[r²SCAN on HSE06 geometries] monoclinic zirconia, N(O)–Mg(Zr) center, charge +2, spin 1/2, on the O site with 3 Zr at a mean 2.09 Å, about C1 symmetry, nucleus: Zr with 6 O at 2.00 to 2.30 Å and 1 N at 2.63 Å, 2.63 Å from the atom with the most spin (remark: the isotropic part lacks core polarization; in a test radical the isotropic part was over 25% off the all-electron value): axial ⁹¹Zr hyperfine coupling b (A∥ = a + 2b) = -2.88 MHz
[HSE06] ordered Hf0.5Zr0.5O2 (Pc), Sr(Hf)–Si(Hf) center, polar orthorhombic phase, Hf and Zr in alternate (001) planes, charge -1, spin 1/2, about C1 symmetry, nucleus: Zr with 7 O at 2.05 to 2.27 Å, 2.27 Å from the atom with the most spin (remark: this charge is never the stable one; the isotropic part lacks core polarization): axial ⁹¹Zr hyperfine coupling b (A∥ = a + 2b) = 0.44 MHz